Simulation summary

PBE0-D3(BJ)//ωB97X-D3(BJ) predicts that the gas-phase EI fragmentation pathway H₂Se + e⁻ → SeH + H⁺ + 2e⁻ (remark: not checked against measurements) has a thermochemical threshold Eth(0 K) of 16.87 eV. B2GP-PLYP-D3(BJ)//ωB97X-D3(BJ) predicts that the gas-phase dissociative electron attachment e⁻ + SiEt(OMe)3 → Si(OMe)3 + C2H5⁻ (remark: not checked against measurements) has a thermochemical threshold Eth(0 K) of 4.22 eV. B2GP-PLYP-D3(BJ)//ωB97X-D3(BJ) predicts that the gas-phase dissociative electron attachment e⁻ + CuH(dmap) → Cu(dmap)⁻ + H (dmap: 1-dimethylamino-2-propoxo) (remark: not checked against measurements) has a thermochemical threshold Eth(0 K) of 1.30 eV. r2SCAN-D4//ωB97X-D3(BJ) predicts that dissociative electron ionisation of an isolated NbOF₂ molecule into NbF₂⁺, atomic oxygen and 2 outgoing electrons (remark: not checked against measurements) has a thermochemical threshold Eth(0 K) of 15.65 eV. CCSD(T)//ωB97X-D3(BJ) predicts that the gas-phase dissociative electron attachment e⁻ + SbCl2(NMe2) → SbCl(NMe2) + Cl⁻ (remark: not checked against measurements) has a thermochemical threshold Eth(0 K) of -0.02 eV. r2SCAN-D4//ωB97X-D3(BJ) gives dissociative electron attachment to gas-phase WFCl₂ yielding WCl₂⁻ + F (remark: not checked against measurements; a ground state's spin is unsure) a thermochemical threshold Eth(0 K) of 4.16 eV. B2GP-PLYP-D3(BJ)//ωB97X-D3(BJ) predicts that dissociative electron attachment to gas-phase RuI(CO)₄ yielding Ru(CO)₄⁻ + I (remark: not checked against measurements) has a thermochemical threshold Eth(0 K) of -0.13 eV. B2GP-PLYP-D3(BJ)//ωB97X-D3(BJ) predicts that the gas-phase dissociative electron attachment e⁻ + CF3CH2CHF2 → CHF2CH2⁻ (as loosely held pieces) + CF3 (parent molecule: 1,1,1,3,3-pentafluoropropane) (remark: not checked against measurements) has a thermochemical threshold Eth(0 K) of 2.22 eV. PBE0-D3(BJ)//ωB97X-D3(BJ) predicts that the gas-phase ion-pair formation e⁻ + MoO2Cl2(NMe3) → MoO2Cl(NMe3)⁺ + Cl⁻ + e⁻ (remark: not checked against measurements) has a thermochemical threshold Eth(0 K) of 6.75 eV. B2GP-PLYP-D3(BJ)//ωB97X-D3(BJ) gives gas-phase dissociative attachment (e + TeCl(SH) → SH + TeCl⁻) (remark: not checked against measurements) a thermochemical threshold Eth(0 K) of -0.09 eV. r2SCAN-D4//ωB97X-D3(BJ) predicts that dissociative electron ionisation of an isolated HfO(OH)₂ molecule into Hf(OH)₂⁺, atomic oxygen and 2 outgoing electrons (remark: not checked against measurements) has a thermochemical threshold Eth(0 K) of 13.53 eV. PBE0-D3(BJ)//ωB97X-D3(BJ) predicts that gas-phase dissociative attachment (e + Se(CF₃)Cl → CF₃ + SeCl⁻) (remark: not checked against measurements) has a thermochemical threshold Eth(0 K) of 0.07 eV. CCSD(T)//ωB97X-D3(BJ) predicts that the gas-phase EI fragmentation pathway CoBr(CO) + e⁻ → Co(CO) + Br⁺ + 2e⁻ (remark: not checked against measurements) has a thermochemical threshold Eth(0 K) of 15.75 eV. CCSD(T)//ωB97X-D3(BJ) predicts that the gas-phase dissociative electron attachment e⁻ + HfCl(OMe)2 → Hf(OMe)2⁻ + Cl (remark: not checked against measurements) has a thermochemical threshold Eth(0 K) of 4.84 eV. ωB97M-V//ωB97X-D3(BJ) predicts that the gas-phase dissociative electron attachment e⁻ + RhH(chd) → Rh(chd) + H⁻ (chd: 1,3-cyclohexadiene) (remark: not checked against measurements) has a thermochemical threshold Eth(0 K) of 2.19 eV. CCSD(T)//ωB97X-D3(BJ) predicts that the gas-phase dissociative ionization e⁻ + AlH(vinyl) → Al(vinyl)⁺ + H + 2 e⁻ (remark: not checked against measurements) has a thermochemical threshold Eth(0 K) of 9.84 eV. PBE0-D3(BJ)//ωB97X-D3(BJ) gives the gas-phase dissociative electron attachment e⁻ + GeMe2(tBu) → GeMe2⁻ + tBu (remark: not checked against measurements) a thermochemical threshold Eth(0 K) of 1.11 eV. PBE0-D3(BJ)//ωB97X-D3(BJ) gives the gas-phase dissociative electron attachment e⁻ + BMe2(OiPr) → BMe2 + OiPr⁻ (remark: not checked against measurements) a thermochemical threshold Eth(0 K) of 4.03 eV. B2GP-PLYP-D3(BJ)//ωB97X-D3(BJ) gives the gas-phase dissociative electron attachment e⁻ + Te(tBu)F → TeF + tBu⁻ (remark: not checked against measurements) a thermochemical threshold Eth(0 K) of 2.26 eV. CCSD(T)//ωB97X-D3(BJ) predicts that the gas-phase ion-pair formation e⁻ + AlCl(NMe2) → Al(NMe2)⁺ + Cl⁻ + e⁻ (remark: not checked against measurements) has a thermochemical threshold Eth(0 K) of 7.68 eV. PBE0-D3(BJ)//ωB97X-D3(BJ) gives NH₂⁻ formation via Ti atom loss upon electron attachment to gas-phase Ti(NH₂) (remark: not checked against measurements; a ground state's spin is unsure) a thermochemical threshold Eth(0 K) of 3.09 eV. PBE0-D3(BJ)//ωB97X-D3(BJ) predicts that the gas-phase dissociative electron attachment e⁻ + GeF4(NHMe2) → GeF3(NHMe2)⁻ (as loosely held pieces) + F (remark: not checked against measurements) has a thermochemical threshold Eth(0 K) of 2.00 eV. r2SCAN-D4//ωB97X-D3(BJ) gives electron-impact dissociative attachment of CF₂Cl₂ gas forming CF₂Cl and Cl⁻ (remark: not checked against measurements) a thermochemical threshold Eth(0 K) of -0.25 eV. B2GP-PLYP-D3(BJ)//ωB97X-D3(BJ) gives the gas-phase dissociative electron attachment e⁻ + MoCl4(OEt) → MoCl4 + OEt⁻ (remark: not checked against measurements) a thermochemical threshold Eth(0 K) of 0.95 eV.